First-principles data

AgCuHgS₄Si [No. 7] was studied in r²SCAN+rVV10, where its shear modulus G equals 21 GPa and its Young's modulus E equals 58 GPa. Within r²SCAN+rVV10, GeRhTa [No. 62] is found to have a shear modulus G of 105 GPa and a Young's modulus E of 275 GPa. RbAgZrS3 [P21/m] was studied in r²SCAN+rVV10, where its shear modulus G equals 20 GPa and its Young's modulus E equals 51 GPa. Within r²SCAN, Li3V4O12 [P1] is found to have a shear modulus G of 38 GPa and a Young's modulus E of 97 GPa. Within r²SCAN, InPt₂Se₃ [No. 164] is found to have a shear modulus G of 27 GPa and a Young's modulus E of 70 GPa. InTe₄Zr₂ [No. 12] was studied in r²SCAN, where its shear modulus G equals 16 GPa and its Young's modulus E equals 41 GPa. P₂Rh₃ [No. 115] was studied in LDA, where its shear modulus G equals 77 GPa and its Young's modulus E equals 209 GPa. Within r²SCAN, SrNiSi3 [I4mm] is found to have a shear modulus G of 63 GPa and a Young's modulus E of 155 GPa. alpha-strontium aluminate was studied in r²SCAN, where its shear modulus G equals 49 GPa and its Young's modulus E equals 123 GPa. Within r²SCAN, Dy5Ru2Bi [I4/mcm] is found to have a shear modulus G of 23 GPa and a Young's modulus E of 61 GPa. Within r²SCAN+rVV10, CaBi4O9 [Cmc21] is found to have a shear modulus G of 55 GPa and a Young's modulus E of 132 GPa. Within r²SCAN+U, IMnO₆Rb [No. 149] is found to have a shear modulus G of 30 GPa and a Young's modulus E of 76 GPa. Ga₄Ni₄Y₃ [No. 71] was studied in r²SCAN, where its shear modulus G equals 37 GPa and its Young's modulus E equals 98 GPa. Within r²SCAN, Al₃Ca₃Zn₈ [No. 71] is found to have a shear modulus G of 39 GPa and a Young's modulus E of 98 GPa. Within r²SCAN, MgZn3Se4 [P-43m] is found to have a shear modulus G of 26 GPa and a Young's modulus E of 67 GPa. Within r²SCAN, GaGd₃S₆ [No. 36] is found to have a shear modulus G of 31 GPa and a Young's modulus E of 81 GPa. Within r²SCAN, Al₂GeMn₃ [No. 65] is found to have a shear modulus G of 78 GPa and a Young's modulus E of 188 GPa. inverse spinel magnesium orthostannate [No. 74] was studied in r²SCAN, where its shear modulus G equals 75 GPa and its Young's modulus E equals 192 GPa. Within r²SCAN, InIrO₄ [No. 14] is found to have a shear modulus G of 85 GPa and a Young's modulus E of 224 GPa. GeSSc₂ [No. 166] was studied in r²SCAN, where its shear modulus G equals 52 GPa and its Young's modulus E equals 129 GPa. Ac5GaTe4 [I4/m] was studied in r²SCAN+rVV10, where its shear modulus G equals 27 GPa and its Young's modulus E equals 68 GPa. Within r²SCAN+rVV10, AsAuGe [No. 5] is found to have a shear modulus G of 40 GPa and a Young's modulus E of 102 GPa. Within r²SCAN, YNi4Ge2 [P42/mnm] is found to have a shear modulus G of 64 GPa and a Young's modulus E of 170 GPa. Within r²SCAN, GeLi₂Pd₂ [No. 166] is found to have a shear modulus G of 43 GPa and a Young's modulus E of 112 GPa. Within r²SCAN, Mg3Hg2Se5 [I-4m2] is found to have a shear modulus G of 16 GPa and a Young's modulus E of 43 GPa. Fe₄O₁₂P₃ [No. 9] was studied in r²SCAN+U, where its shear modulus G equals 45 GPa and its Young's modulus E equals 121 GPa. Cs₂NdO₁₅P₅ [No. 9] was studied in r²SCAN, where its shear modulus G equals 27 GPa and its Young's modulus E equals 72 GPa. Within r²SCAN+rVV10, AgCsTe₃Zr [No. 11] is found to have a shear modulus G of 13 GPa and a Young's modulus E of 33 GPa. LaBi3Ti3O12 [Pc] was studied in r²SCAN+rVV10, where its shear modulus G equals 62 GPa and its Young's modulus E equals 155 GPa. Within r²SCAN+rVV10, Ba₃Ge₂N₂ [No. 11] is found to have a shear modulus G of 24 GPa and a Young's modulus E of 62 GPa. phenacite-type germanium(IV) nitride was studied in r²SCAN+rVV10, where its shear modulus G equals 87 GPa and its Young's modulus E equals 227 GPa. In the lab, Ge3N4 (γ, spinel, Fd-3m) shows a shear modulus of 141 GPa (nanoindentation). La2SnS5 [Pbam] was studied in r²SCAN+rVV10, where its shear modulus G equals 40 GPa and its Young's modulus E equals 104 GPa.